Simulation summary

Compound & System & Functional & Remark & Result \\
\hline
Te-doped InAs (F-43m, 5.6×10²⁰ cm⁻³, 3.12% of As sites substituted) & host at its undoped r2SCAN+rVV10 lattice constants, with regularly spaced neutral dopants & DFT-r2SCAN & not checked against measurements; rough, as the carriers share unlike valleys & mean linear eigenstrain of the cell 0.430 %; linear lattice strain per unit dopant concentration 7.74 Å3; calculated strain-induced band-gap shift (dopant lattice strain only) -0.071 eV \\
R3m phase of InGaZnO$_{4}$ with tantalum impurities occupying 6.25% of the indium lattice sites (7.7×10²⁰ per cm³) & Ga and Zn occupying separate layers, ordered neutral dopants, lattice vectors from the r2SCAN-relaxed undoped crystal & DFT-r2SCAN & not checked against measurements & mean linear eigenstrain of the cell 0.190 %; lattice strain Δc/c₀ at zero stress 0.315 %; in-plane lattice strain (⊥ c) on relaxing the cell 0.128 %; linear lattice strain per unit dopant concentration 2.48 Å3; calculated strain-induced band-gap shift (dopant lattice strain only) -0.025 eV \\
SnO2 (P42/mnm) with W on 3.12% of the Sn sites (8.6×10²⁰ cm⁻³) & periodic array of neutral dopants, at the undoped r2SCAN lattice & DFT-r2SCAN & not checked against measurements & mean linear eigenstrain of the cell 0.130 %; lattice strain Δc/c₀ at zero stress 0.297 %; in-plane lattice strain (⊥ c) on relaxing the cell 0.046 %; linear lattice strain per unit dopant concentration 1.50 Å3; calculated strain-induced band-gap shift (dopant lattice strain only) -0.052 eV \\
R3m phase of InGaZnO$_{4}$ with zirconium impurities occupying 4% of the gallium lattice sites (4.9×10²⁰ per cm³) & Ga and Zn occupying separate layers, ordered neutral dopants, lattice vectors from the r2SCAN-relaxed undoped crystal & DFT-r2SCAN & not checked against measurements & mean linear eigenstrain of the cell 0.227 %; lattice strain Δc/c₀ at zero stress 0.222 %; in-plane lattice strain (⊥ c) on relaxing the cell 0.230 %; linear lattice strain per unit dopant concentration 4.64 Å3; calculated strain-induced band-gap shift (dopant lattice strain only) -0.026 eV \\
O-doped InAs (F-43m, 5.6×10²⁰ cm⁻³, 3.12% of As sites substituted) & host at its undoped r2SCAN+rVV10 lattice constants, with regularly spaced neutral dopants & DFT-r2SCAN & not checked against measurements & mean linear eigenstrain of the cell -0.446 %; linear lattice strain per unit dopant concentration -8.03 Å3; calculated strain-induced band-gap shift (dopant lattice strain only) 0.074 eV \\
2H-MoS2 (P63/mmc) with Nb on 2% of the Mo sites (3.7×10²⁰ cm⁻³) & bulk layered crystal, periodic array of neutral dopants, at the undoped r2SCAN+rVV10 lattice & r2SCAN+rVV10 & not checked against measurements & mean linear eigenstrain of the cell -0.042 %; lattice strain Δc/c₀ at zero stress -0.459 %; in-plane lattice strain (⊥ c) on relaxing the cell 0.166 %; linear lattice strain per unit dopant concentration -1.14 Å3; calculated strain-induced band-gap shift (dopant lattice strain only) -0.028 eV \\
Ge:B (Fd-3m, [B] = 2.0×10²⁰ cm⁻³, 0.463% of Ge sites) & periodically repeated neutral dopants, lattice constants fixed at the undoped r2SCAN values & DFT-r2SCAN & - & mean linear eigenstrain of the cell -0.151 %; linear lattice strain per unit dopant concentration -7.47 Å3 \\
bulk SiGe (F-43m) in which Sb substitutes for 6.25% of the Ge (N_Sb = 1.5×10²¹ cm⁻³) & ordered alloy, periodically repeated neutral dopants, lattice constants fixed at the undoped r2SCAN values & DFT-r2SCAN & not checked against measurements; rough, as the carriers share unlike valleys & mean linear eigenstrain of the cell 0.418 %; linear lattice strain per unit dopant concentration 2.85 Å3; calculated strain-induced band-gap shift (dopant lattice strain only) 0.019 eV \\
InP (F-43m) with Ge on 6.25% of the In sites (1.2×10²¹ cm⁻³) & periodic array of neutral dopants, at the undoped r2SCAN+rVV10 lattice & DFT-r2SCAN & not checked against measurements & mean linear eigenstrain of the cell -0.163 %; linear lattice strain per unit dopant concentration -1.33 Å3; calculated strain-induced band-gap shift (dopant lattice strain only) 0.029 eV \\
InP (F-43m) with C on 3.7% of the In sites (7.3×10²⁰ cm⁻³) & periodic array of neutral dopants, at the undoped r2SCAN+rVV10 lattice, site symmetry 3m & DFT-r2SCAN & not checked against measurements; another form is close in energy, and other methods may prefer it & mean linear eigenstrain of the cell -0.614 %; linear lattice strain per unit dopant concentration -8.45 Å3; calculated strain-induced band-gap shift (dopant lattice strain only) 0.108 eV \\
Si (Fd-3m) with Sn on 1.85% of the Si sites (9.2×10²⁰ cm⁻³) & periodic array of neutral dopants, at the undoped r2SCAN lattice & DFT-r2SCAN & - & mean linear eigenstrain of the cell 0.375 %; linear lattice strain per unit dopant concentration 4.08 Å3 \\
Mg-doped GaAs (F-43m, 3.4×10²⁰ cm⁻³, 1.56% of Ga sites substituted) & periodically repeated neutral dopants, lattice constants fixed at the undoped r2SCAN values & DFT-r2SCAN & - & mean linear eigenstrain of the cell 0.074 %; linear lattice strain per unit dopant concentration 2.17 Å3 \\